Compound & Space group & System & Functional & Remark & Result \\
\hline
Pd adatom at a close-packed Cu(100) step & - & - & RPBE & the same calculation in r2SCAN+rVV10 missed its lab check on barriers & upper-terrace diffusion barrier (hopping) 0.643 eV; energy barrier for hops parallel to the step, at its lower edge 0.324 eV; activation energy for hopping down over the step edge, starting at the upper edge 0.988 eV; excess energy of the hop-down transition state over the terrace-hop transition state 0.324 eV; interlayer diffusion barrier by the exchange (push-out) mechanism, from the upper step edge 0.610 eV; EES (exchange), descent saddle relative to terrace saddle -0.054 eV \\
tetragonal Ta₄N₃ & I4/mmm, tetragonal & point defect Cu(Ta), ordered-vacancy NaCl-type structure, most stable of the symmetry-inequivalent sites & r²SCAN & not checked against measurements; the ideal crystal is unstable in this method & solution energy of Cu relative to bulk Cu and bulk Ta 1.61 eV \\
interstitial O near the Si(001)/HfO₂ interface & - & 6.5 Å into the amorphous HfO2 from interface 1, the upper (001) face of Si against HfO2, bonded to 3 Hf + 1 O at charge 0, bonded to 3 Hf at charge -2, Fermi level at the VBM of Si, against O2 molecules & r²SCAN & one site in one model; includes a wider rearrangement of the stack; its depth differs with its charge; not checked against measurements & formation energy, charge state -2 -1.47 eV \\
α-cristobalite SiO₂(101) surface with 4.9 single silanol groups/nm² & - & reaction O-H* + AlMe2Cl → O-AlMe2* + HCl (first ligand exchange), 1.63 nm² supercell & HSE06-D3(BJ)//r²SCAN+rVV10 with a CCSD(T) cluster correction & not checked against measurements & E(pre-reaction complex) − E(surface) − E(gas-phase reactant) -1.46 eV; ΔE_rxn (separated reactants → separated products) -0.88 eV; reaction energy from isolated reactants to adsorbed products (before desorption) -1.25 eV; energy change on desorption of the product molecule (adsorbed → gas) 0.37 eV \\
Si(OEt)4 adsorbed on a free monolayer of WSe2 & - & not dissociated, surface concentration 0.66E14 cm-2 & r²SCAN+rVV10 & - & sum of the net atomic Bader charges over the adsorbate -0.04 e; vacuum energy level shift on adsorption -0.49 eV \\
a-InZnO (In:Zn = 5:1) & - & O atom (of those within 4 Å) whose 1s level changes most at an O vacancy (charge +2) & HSE06 ΔSCF on r²SCAN geometries & not checked against measurements; a learned potential made the glass; some sites aren't minima in HSE06; some sites include a lasting rearrangement of the glass & O 1s binding energy shift scatter (1σ, 34 sites) 0.39 eV \\
phosphorus-doped 2H-WSe₂ (P63/mmc) at a doping level of 6.7×10²⁰ atoms/cm³ (2.08% Se-site substitution) & - & layered bulk, periodic dopants (q = 0), undoped r2SCAN+rVV10 cell, w/o SOC & TASK on r²SCAN+rVV10 geometries & not checked against measurements & conduction valley energy at k = K + 0.25(H − K) relative to the CBM in the undoped host 0.096 eV; doping-induced change in the separation from the CB minimum of the conduction valley at 0.25 of the way from K to H -0.021 eV; E_VBM − Ev(K) in the undoped host 0.222 eV; doping-induced change in the depth of the K valence valley below the VBM 0.055 eV \\
uncovered TiN(100) surface & - & reaction Ti(OiPr)4 → Ti(OiPr)3* + OiPr* (dissociative adsorption), 1.16 nm² surface cell & r²SCAN+rVV10 & a structure isn't fully relaxed; crowded by its periodic images & Bader atomic charge Q(N) of the reacting atom in the transition-state structure -1.75 e; Bader atomic charge Q(O) of the reacting atom in the transition-state structure -1.21 e \\
diamond (carbon) & - & V(C)–Sn(C) center, charge -1, spin 1/2, about C2h symmetry, nucleus: C with 3 C at 1.51 Å and 1 Sn at 2.08 Å, 2.84 Å from the atom with the most spin, mean of 2 alike & HSE06 & - & smallest-magnitude principal value of the ¹³C hyperfine tensor -8.95 MHz; middle principal component of the carbon-13 HFC tensor (ordered by magnitude) -9.28 MHz; largest-magnitude principal value of the ¹³C hyperfine tensor -12.1 MHz; core polarisation term of the ¹³C isotropic HFCC 1.20 MHz \\
OH-functionalized Si(111) surface with one group bonded to each top-layer Si & - & band of the Si-O stretch of OH bonded to Si (the higher in wavenumber of 2 such; one mode per cell) at the reacting site before the step O-H* + HfCl4 → O-HfCl3* + HCl, cell area 1.2 nm² & rev-vdW-DF2 & an idealized termination & mean bond length ⟨r⟩ of the stretching bonds 1.688 Å \\
vacancy-compensated Zn-doped Pca2₁ Hf₀.₅Zr₀.₅O₂, Zn on 3.12% of cation sites and vacancies on 1.56% of O sites & - & uniform switching with polar-spacer interchange, (001) film, ε_biax = +2%, one quasirandom Zr₁₆Hf₁₅ZnO₆₃ cell & LDA & the same calculation in r2SCAN+rVV10 missed its lab check; real films switch at far lower fields & homogeneous-switching coercive field from the path's steepest slope, forward 22.5 MV/cm; ideal coercive field from the steepest point of the switching energy profile, backward 22.3 MV/cm \\
orthorhombic NiSi (nickel monosilicide) & Pnma, orthorhombic & point defect Iᵢ, energetically most favorable site, I supplied by HI precursor, H₂ given off & PBEsol on rescaled r²SCAN geometries & not checked against measurements; the lowest interstitial has a host atom off its site, which may take a high barrier to reach; the small cell strains the interstitial, raising its energy & solution energy without ZPE correction 6.32 eV; ZPE-corrected solution energy (ZPE from r2SCAN) 6.34 eV \\
amorphous indium gallium zinc oxide with an atomic ratio of In:Ga:Zn = 1:2:1 & - & O atom (of a hydroxyl; neighbours Ga at 1.89 Å (which has 4 O), In at 2.23 Å (6 O); H at 0.975 Å; 0.98 Å from the defect) at interstitial H (charge +1; as a hydroxyl; nearest metals Ga at 2.5 Å, In at 2.7 Å, In at 3.0 Å, Zn at 3.0 Å and Ga at 3.1 Å), spectrum broadened by 1 eV, photon energies calibrated using the experimental ZnO peak & r²SCAN with a full core hole & not checked against measurements; a learned potential made the glass & oxygen K-edge photoabsorption cross section at peak 1 of 3 1.50 Mb; σ_abs at O K-edge peak 2 of 3 1.24 Mb; O K-edge XAS peak height (absolute cross section, 3rd of 3 peaks) 0.43 Mb \\
m-HfO₂(-111) + 0.8 HBr nm⁻² (added to the bare surface) & - & recoil ejection of Br from the surface, Br knocked outward at 0° to the surface normal, no atom higher, 3 Br-Hf bonds to the substrate, 1.31 nm² supercell at 0 K & r²SCAN molecular dynamics & not checked against measurements; it probably comes clear as an ion, and the cost of making it neutral is counted; from the kinematics of one elastic head-on hit from behind, so not a sputtering threshold & binary-collision lower limit on the He ion energy needed for the threshold recoil 30.2 eV; binary-collision lower limit on the Ne ion energy needed for the threshold recoil 8.53 eV; binary-collision lower limit on the Ar ion energy needed for the threshold recoil 6.18 eV; binary-collision lower limit on the Kr ion energy needed for the threshold recoil 5.49 eV; binary-collision lower limit on the Xe ion energy needed for the threshold recoil 5.84 eV; knock-on threshold (incident electron energy) 171 keV \\
MgO (magnesium oxide) & - & point defect Zn(Mg), charge +1, spin 1/2, about D2h symmetry, nucleus: O with 6 Mg at 2.09 to 2.12 Å, 3.01 Å from the atom with the most spin, mean of 4 alike & HSE06 & - & principal component of A(¹⁷O) with the smallest absolute value 1.19 MHz; ¹⁷O HFC principal value Aii (second largest in magnitude) 1.19 MHz; ¹⁷O principal hyperfine coupling constant (largest in magnitude) -4.36 MHz; core contribution to the ¹⁷O Fermi contact term 1.48 MHz \\
Nb adatom on a free-standing 1T-PtS₂ monolayer with a nearest-neighbour S divacancy across the layer, one vacancy in the top and one in the bottom face & - & - & r²SCAN+rVV10 & this method missed its lab check; may not be converged; the empty opening is metastable & energy at the top of the pass-through barrier, relative to the atom far from the sheet -5.45 eV; energy relative to bulk Nb at the transition state for passing through 1.32 eV \\